First-principles data

Al3Ga2As2Sb3(010) slab (Cm), 4.3 Å thick film | PET-OMAD-S (machine-learned potential) | surface energy γ: 0.53 J m-2
zinc tin oxide ZnSnO3 (C2/m), (001) slab, 17.6 Å thick film | GGA-PBEsol | surface energy γ: 0.69 J m-2
Ti3GaAl2 intermetallic (P2/m), (001) slab, 13.9 Å thick film | GGA-PBE | surface energy γ: 1.72 J m-2
SnSiO4(110) slab (I41/amd), 9.3 Å thick film | revPBE+D3(BJ) (remark: doubtful: it includes the strain energy of another functional's geometry) | surface energy γ: 1.41 J m-2
Ga3P2As(11-20) slab (P3m1), 5.8 Å thick film | DFT-LDA (remark: doubtful: it includes the strain energy of another functional's geometry) | surface energy γ: 0.99 J m-2
SnGeTe2(11-20) slab (C2/m), 6.5 Å thick film | PET-OMAD-S (machine-learned potential) (remark: doubtful: the cells may differ in a second way, such as a distortion that only some of them made, so their differences needn't come from the stated change) | surface energy γ: 0.51 J m-2
Pd2GeSi (P21/m), (001) surface, 12.6 Å film | GGA-PBE | surface energy γ: 1.12 J m-2
SiGeN2O(100) slab (P21), 9.5 Å thick film | r²SCAN | surface energy γ: 1.83 J m-2
TiHf2C2O(110) slab (I4/mmm), 6.8 Å thick film | MACE-MPA-0 (machine-learned potential) | surface energy γ: 1.76 J m-2
chalcopyrite CdGeAs2(110) slab, 12.6 Å thick film | SevenNet-l3i5 (machine-learned potential) | surface energy γ: 0.44 J m-2
NbWCN (P3m1), (11-20) surface, 8.8 Å film | PET-MAD-S 1.6 (machine-learned potential) | surface energy γ: 3.29 J m-2
niobium tungsten titanium carbide NbW3Ti2C6 (C2/m), (010) slab, 13.8 Å thick film | GGA-PBEsol | surface energy γ: 3.22 J m-2
PdSbTe(001) slab (P213), 6.6 Å thick film | DFT-LDA (remark: doubtful: it includes the strain energy of another functional's geometry) | surface energy γ: 0.75 J m-2
RuCoSi2 (P21), (001) surface, 13.7 Å film | GGA-PBE (remark: doubtful: it includes the strain energy of another functional's geometry) | surface energy γ: 1.84 J m-2
mercury zinc selenide HgZnSe2 (P3m1), (11-20) slab, 4.1 Å thick film | r²SCAN | surface energy γ: 0.18 J m-2
Nb2As3P(010) slab (Cm), 10.0 Å thick film | r2SCAN+D3(BJ) | surface energy γ: 2.04 J m-2